1. amorphous gallium-zinc oxide (1:5 Ga:Zn), mean spectrum of 8 random O atoms, quenched, defect-free, sample ID 3, 1 eV broadening applied, energy calibrant: measured ZnO peak: r2SCAN with a full core hole (remark: not checked against measurements; a learned potential made the glass) peak cross-section of the O K-edge absorption (the only peak) 1.04 Mb
2. amorphous phase of InGaZnO4 (3 K/ps quench), O atom (neighbours Ga at 1.90 Å (which has 4 O), Ga at 1.92 Å (4 O), Zn at 1.98 Å (4 O), In at 2.39 Å (6 O)), quenched, defect-free, sample ID 8, 1 eV broadening applied, energy calibrant: measured ZnO peak: LAK with a full core hole on r2SCAN geometries (remark: not checked against measurements; a learned potential made the glass) peak cross-section of the O K-edge absorption (1st of 2 peaks) 1.36 Mb, peak cross-section of the O K-edge absorption (2nd of 2 peaks) 0.97 Mb
3. amorphous indium-zinc oxide (2:1 In:Zn), O atom (neighbours Zn at 1.93 Å (which has 4 O), Zn at 2.12 Å (4 O), In at 2.12 Å (5 O), In at 2.24 Å (6 O)), quenched, defect-free, sample ID 6, 1 eV broadening applied, energy calibrant: measured ZnO peak: r2SCAN with half a core hole (remark: not checked against measurements; a learned potential made the glass) peak cross-section of the O K-edge absorption (1st of 3 peaks) 1.31 Mb, peak cross-section of the O K-edge absorption (2nd of 3 peaks) 0.99 Mb, peak cross-section of the O K-edge absorption (3rd of 3 peaks) 0.74 Mb
4. amorphous indium-gallium oxide (1:5 In:Ga), O atom (neighbours Ga at 1.84 Å (which has 4 O), Ga at 1.85 Å (5 O), Ga at 1.95 Å (5 O)), quenched, defect-free, sample ID 2, 1 eV broadening applied, energy calibrant: measured ZnO peak: r2SCAN with half a core hole (remark: not checked against measurements; a learned potential made the glass) peak cross-section of the O K-edge absorption (1st of 2 peaks) 1.20 Mb, peak cross-section of the O K-edge absorption (2nd of 2 peaks) 1.07 Mb
5. amorphous indium-zinc oxide (5:1 In:Zn), O atom (neighbours Zn at 2.09 Å (which has 4 O), In at 2.11 Å (5 O), Zn at 2.15 Å (5 O), In at 2.17 Å (6 O)), quenched, defect-free, sample ID 3, 1 eV broadening applied, energy calibrant: measured ZnO peak: LAK with a full core hole on r2SCAN geometries (remark: not checked against measurements; a learned potential made the glass) peak cross-section of the O K-edge absorption (1st of 2 peaks) 0.91 Mb, peak cross-section of the O K-edge absorption (2nd of 2 peaks) 0.94 Mb
6. Ga2O3 with an amorphous structure, O atom (neighbours Ga at 1.82 Å (which has 4 O), Ga at 1.90 Å (6 O), Ga at 1.96 Å (6 O)), quenched, defect-free, sample ID 8, 1 eV broadening applied, energy calibrant: measured ZnO peak: r2SCAN with a full core hole (remark: not checked against measurements; a learned potential made the glass) peak cross-section of the O K-edge absorption (1st of 2 peaks) 1.03 Mb, peak cross-section of the O K-edge absorption (2nd of 2 peaks) 1.02 Mb
7. amorphous gallium-zinc oxide (1:2 Ga:Zn), O atom (neighbours Ga at 1.88 Å (which has 5 O), Zn at 1.97 Å (4 O), Zn at 1.98 Å (3 O), Zn at 1.98 Å (3 O); 2.61 Å from the defect) at an O vacancy (charge 0; the missing O was bonded to 1 Ga and 2 Zn; nearest metals Ga at 1.5 Å, Zn at 1.5 Å, Zn at 2.1 Å, Ga at 3.2 Å and Zn at 3.4 Å), spectrum broadened by 1 eV, photon energies calibrated using the experimental ZnO peak: r2SCAN with half a core hole (remark: not checked against measurements; a learned potential made the glass) peak cross-section of the O K-edge absorption (the only peak) 1.71 Mb
8. amorphous Ga-Zn oxide (Ga:Zn = 1:1), O atom (neighbours Ga at 1.85 Å (which has 4 O), Zn at 2.03 Å (4 O), Zn at 2.04 Å (4 O), Zn at 2.07 Å (5 O)), defect-free, quenched sample 8, 1 eV broadening, energy scale calibrated to ZnO's measured peak: LAK with a full core hole on r2SCAN geometries (remark: not checked against measurements; a learned potential made the glass) peak cross-section of the O K-edge absorption (1st of 2 peaks) 1.25 Mb, peak cross-section of the O K-edge absorption (2nd of 2 peaks) 0.50 Mb
9. amorphous gallium-zinc oxide (2:1 Ga:Zn), O atom (neighbours Ga at 1.89 Å (which has 4 O), Ga at 1.91 Å (5 O), Ga at 1.98 Å (5 O), Zn at 2.12 Å (4 O); 3.74 Å from the defect) at an O vacancy (charge +2; the missing O was bonded to 2 Ga and 1 Zn; nearest metals Zn at 2.2 Å, Ga at 2.9 Å, Ga at 3.4 Å, Ga at 3.4 Å and Zn at 3.4 Å), spectrum broadened by 1 eV, photon energies calibrated using the experimental ZnO peak: r2SCAN with a full core hole (remark: not checked against measurements; a learned potential made the glass; includes a lasting rearrangement of the glass) peak cross-section of the O K-edge absorption (1st of 3 peaks) 1.42 Mb, peak cross-section of the O K-edge absorption (2nd of 3 peaks) 0.77 Mb, peak cross-section of the O K-edge absorption (3rd of 3 peaks) 0.67 Mb
10. amorphous gallium-zinc oxide (5:1 Ga:Zn), O atom (neighbours Ga at 1.80 Å (which has 4 O), Ga at 1.87 Å (4 O), Ga at 2.17 Å (5 O)), quenched, defect-free, sample ID 5, 1 eV broadening applied, energy calibrant: measured ZnO peak: r2SCAN with half a core hole (remark: not checked against measurements; a learned potential made the glass) peak cross-section of the O K-edge absorption (1st of 4 peaks) 1.05 Mb, peak cross-section of the O K-edge absorption (2nd of 4 peaks) 0.92 Mb, peak cross-section of the O K-edge absorption (3rd of 4 peaks) 1.03 Mb, peak cross-section of the O K-edge absorption (4th of 4 peaks) 0.51 Mb
11. amorphous indium-zinc oxide (1:1 In:Zn), mean spectrum of 8 random O atoms, quenched, defect-free, sample ID 5, 1 eV broadening applied, energy calibrant: measured ZnO peak: r2SCAN with half a core hole (remark: not checked against measurements; a learned potential made the glass) peak cross-section of the O K-edge absorption (1st of 2 peaks) 1.00 Mb, peak cross-section of the O K-edge absorption (2nd of 2 peaks) 0.89 Mb
12. amorphous indium-gallium oxide (2:1 In:Ga), O atom (of a hydroxyl; neighbours Ga at 1.91 Å (which has 5 O), Ga at 2.08 Å (5 O), In at 2.52 Å (6 O); H at 0.978 Å; 0.98 Å from the defect) at interstitial H (charge +1; as a hydroxyl; nearest metals Ga at 2.4 Å, In at 2.4 Å, Ga at 2.6 Å, Ga at 2.6 Å and In at 2.8 Å), spectrum broadened by 1 eV, photon energies calibrated using the experimental ZnO peak: LAK with a full core hole on r2SCAN geometries (remark: not checked against measurements; a learned potential made the glass; includes a lasting rearrangement of the glass) peak cross-section of the O K-edge absorption (1st of 2 peaks) 1.33 Mb, peak cross-section of the O K-edge absorption (2nd of 2 peaks) 1.16 Mb
13. amorphous In-Ga-Zn-O (In:Ga:Zn = 2:3:1), O atom (neighbours Zn at 1.96 Å (which has 4 O), In at 2.06 Å (5 O), In at 2.10 Å (5 O); 2.63 Å from the defect) at an O vacancy (charge 0; the missing O was bonded to 2 Ga and 1 Zn; nearest metals Ga at 1.5 Å, Zn at 1.8 Å, In at 2.5 Å, Ga at 3.0 Å and Zn at 3.2 Å), spectrum broadened by 1 eV, photon energies calibrated using the experimental ZnO peak: LAK with a full core hole on r2SCAN geometries (remark: not checked against measurements; a learned potential made the glass) peak cross-section of the O K-edge absorption (1st of 3 peaks) 0.86 Mb, peak cross-section of the O K-edge absorption (2nd of 3 peaks) 0.69 Mb, peak cross-section of the O K-edge absorption (3rd of 3 peaks) 0.64 Mb
14. amorphous In-Ga-Zn-O (In:Ga:Zn = 5:1:6), O atom (neighbours Zn at 1.90 Å (which has 3 O), Zn at 1.91 Å (3 O), Zn at 1.98 Å (5 O), In at 2.23 Å (5 O); 3.08 Å from the defect) at an O vacancy (charge +2; the missing O was bonded to 4 Zn; nearest metals Zn at 2.5 Å, Zn at 2.6 Å, Zn at 2.6 Å, Zn at 2.9 Å and Zn at 3.0 Å), spectrum broadened by 1 eV, photon energies calibrated using the experimental ZnO peak: LAK with a full core hole on r2SCAN geometries (remark: not checked against measurements; a learned potential made the glass) peak cross-section of the O K-edge absorption (1st of 4 peaks) 0.90 Mb, peak cross-section of the O K-edge absorption (2nd of 4 peaks) 0.88 Mb, peak cross-section of the O K-edge absorption (3rd of 4 peaks) 0.69 Mb, peak cross-section of the O K-edge absorption (4th of 4 peaks) 0.50 Mb
15. amorphous In2O3, O atom (neighbours In at 2.10 Å (which has 4 O), In at 2.17 Å (5 O), In at 2.24 Å (6 O), In at 2.41 Å (5 O); 2.57 Å from the defect) at an O vacancy (charge +2; the missing O was bonded to 3 In; nearest metals In at 2.2 Å, In at 2.4 Å, In at 2.6 Å, In at 3.0 Å and In at 3.4 Å), 1 eV broadening, energy scale calibrated to ZnO's measured peak: r2SCAN with a full core hole (remark: not checked against measurements; a learned potential made the glass) peak cross-section of the O K-edge absorption (the only peak) 1.24 Mb
16. amorphous In-Ga-Zn-O (In:Ga:Zn = 1:3:6), O atom (neighbours Ga at 1.90 Å (which has 4 O), Zn at 1.99 Å (4 O), Zn at 2.07 Å (4 O), Zn at 2.10 Å (4 O); 2.2 Å from the defect) at an O vacancy (charge +2; the missing O was bonded to 2 Ga and 1 Zn; nearest metals Ga at 2.0 Å, Zn at 2.5 Å, Zn at 3.1 Å, Ga at 3.2 Å and Zn at 3.4 Å), spectrum broadened by 1 eV, photon energies calibrated using the experimental ZnO peak: LAK with a full core hole on r2SCAN geometries (remark: not checked against measurements; a learned potential made the glass; includes a lasting rearrangement of the glass) peak cross-section of the O K-edge absorption (1st of 3 peaks) 1.14 Mb, peak cross-section of the O K-edge absorption (2nd of 3 peaks) 1.07 Mb, peak cross-section of the O K-edge absorption (3rd of 3 peaks) 0.53 Mb
17. amorphous In-Ga-Zn oxide (In:Ga:Zn = 3:1:2), O atom (of a hydroxyl; neighbours Zn at 2.01 Å (which has 4 O), Ga at 2.04 Å (5 O), Zn at 2.23 Å (5 O); H at 0.987 Å; 0.99 Å from the defect) at interstitial H (charge +1; as a hydroxyl; nearest metals In at 2.5 Å, Zn at 2.5 Å, Zn at 2.5 Å, Ga at 2.7 Å and Ga at 3.0 Å), 1 eV broadening, energy scale calibrated to ZnO's measured peak: LAK with a full core hole on r2SCAN geometries (remark: not checked against measurements; a learned potential made the glass) peak cross-section of the O K-edge absorption (1st of 3 peaks) 1.25 Mb, peak cross-section of the O K-edge absorption (2nd of 3 peaks) 1.13 Mb, peak cross-section of the O K-edge absorption (3rd of 3 peaks) 0.83 Mb
18. amorphous In-Ga-Zn oxide (In:Ga:Zn = 2:1:1), O atom (of a hydroxyl; neighbours In at 2.12 Å (which has 6 O), In at 2.12 Å (6 O); H at 0.966 Å; 0.97 Å from the defect) at interstitial H (charge +1; as a hydroxyl; nearest metals In at 2.5 Å, In at 2.5 Å, Ga at 2.5 Å, Ga at 2.5 Å and In at 2.9 Å), 1 eV broadening, energy scale calibrated to ZnO's measured peak: r2SCAN with half a core hole (remark: not checked against measurements; a learned potential made the glass) peak cross-section of the O K-edge absorption (1st of 2 peaks) 1.21 Mb, peak cross-section of the O K-edge absorption (2nd of 2 peaks) 1.16 Mb
19. amorphous In-Ga-Zn-O (In:Ga:Zn = 2:1:2), O atom (neighbours Ga at 1.90 Å (which has 4 O), Zn at 1.96 Å (4 O), Zn at 2.02 Å (4 O), In at 2.42 Å (5 O)), quenched, defect-free, sample ID 7, 1 eV broadening applied, energy calibrant: measured ZnO peak: r2SCAN with a full core hole (remark: not checked against measurements; a learned potential made the glass) peak cross-section of the O K-edge absorption (1st of 3 peaks) 1.00 Mb, peak cross-section of the O K-edge absorption (2nd of 3 peaks) 1.02 Mb, peak cross-section of the O K-edge absorption (3rd of 3 peaks) 0.38 Mb
20. amorphous In-Ga-Zn-O (In:Ga:Zn = 3:1:1), O atom (neighbours Ga at 1.88 Å (which has 5 O), Ga at 2.00 Å (5 O), In at 2.17 Å (6 O)), quenched, defect-free, sample ID 5, 1 eV broadening applied, energy calibrant: measured ZnO peak: r2SCAN with half a core hole (remark: not checked against measurements; a learned potential made the glass) peak cross-section of the O K-edge absorption (1st of 3 peaks) 1.43 Mb, peak cross-section of the O K-edge absorption (2nd of 3 peaks) 0.87 Mb, peak cross-section of the O K-edge absorption (3rd of 3 peaks) 0.89 Mb
21. amorphous In-Ga-Zn-O (In:Ga:Zn = 1:2:1), O atom (neighbours Ga at 1.87 Å (which has 5 O), Ga at 1.88 Å (3 O), In at 2.08 Å (5 O); 2.57 Å from the defect) at an O vacancy (charge 0; the missing O was bonded to 1 In and 2 Ga; nearest metals Ga at 1.6 Å, Ga at 1.6 Å, In at 2.9 Å, Ga at 3.1 Å and Zn at 3.1 Å), spectrum broadened by 1 eV, photon energies calibrated using the experimental ZnO peak: r2SCAN with half a core hole (remark: not checked against measurements; a learned potential made the glass) peak cross-section of the O K-edge absorption (1st of 2 peaks) 0.90 Mb, peak cross-section of the O K-edge absorption (2nd of 2 peaks) 1.32 Mb
22. amorphous In-Ga-Zn-O (In:Ga:Zn = 4:1:1), O atom (neighbours Ga at 1.86 Å (which has 4 O), Zn at 2.02 Å (4 O), In at 2.24 Å (5 O), In at 2.43 Å (6 O); 2.14 Å from the defect) at an O vacancy (charge +2; the missing O was bonded to 2 In and 1 Ga; nearest metals In at 2.0 Å, Ga at 2.1 Å, In at 2.7 Å, Zn at 3.1 Å and Ga at 3.1 Å), spectrum broadened by 1 eV, photon energies calibrated using the experimental ZnO peak: r2SCAN with half a core hole (remark: not checked against measurements; a learned potential made the glass) peak cross-section of the O K-edge absorption (1st of 4 peaks) 1.01 Mb, peak cross-section of the O K-edge absorption (2nd of 4 peaks) 1.05 Mb, peak cross-section of the O K-edge absorption (3rd of 4 peaks) 0.94 Mb, peak cross-section of the O K-edge absorption (4th of 4 peaks) 0.44 Mb
23. amorphous indium-gallium oxide (1:1 In:Ga), O atom (neighbours Ga at 1.80 Å (which has 4 O), In at 2.05 Å (5 O), In at 2.21 Å (6 O)), quenched, defect-free, sample ID 8, 1 eV broadening applied, energy calibrant: measured ZnO peak: r2SCAN with a full core hole (remark: not checked against measurements; a learned potential made the glass) peak cross-section of the O K-edge absorption (1st of 3 peaks) 0.90 Mb, peak cross-section of the O K-edge absorption (2nd of 3 peaks) 0.97 Mb, peak cross-section of the O K-edge absorption (3rd of 3 peaks) 0.69 Mb
24. amorphous In-Ga-Zn oxide (In:Ga:Zn = 4:2:3), O atom (neighbours Ga at 1.93 Å (which has 3 O), Zn at 2.06 Å (5 O), In at 2.11 Å (6 O), In at 2.30 Å (6 O); 3.07 Å from the defect) at an O vacancy (charge 0; the missing O was bonded to 1 In, 1 Ga and 1 Zn; nearest metals Ga at 1.7 Å, Zn at 1.9 Å, In at 2.4 Å, Zn at 3.0 Å and Zn at 3.5 Å), 1 eV broadening, energy scale calibrated to ZnO's measured peak: LAK with a full core hole on r2SCAN geometries (remark: not checked against measurements; a learned potential made the glass) peak cross-section of the O K-edge absorption (1st of 2 peaks) 1.00 Mb, peak cross-section of the O K-edge absorption (2nd of 2 peaks) 0.88 Mb